Computed values

According to r2SCAN+rVV10, a Te dopant on a Se site in a sheet of Mg2SeI2 (sublattice concentration 1/7) has an ionization potential (IP) of 6.46 eV.

At the HISS+SOC level, Ba2Bi2S5(100) surface (space group C2/m) (11.8 Å slab) shows an ionization potential (IP) of 4.10 eV.

At the r2SCAN level, a sheet of HfSn4SSe9 (remark: doubtful) shows an ionization potential (IP) of 6.19 eV.

According to PBEsol, a (100)-oriented surface of lithium oxide (Li2O) (space group P4_2/mnm) (10.7 Å slab) has an ionization potential (IP) of 3.24 eV.